First-principles data

Within hybrid DFT (HSE06), CsCuSnO3 in Cmcm is found to have a theoretical bandgap energy of 1.83 eV.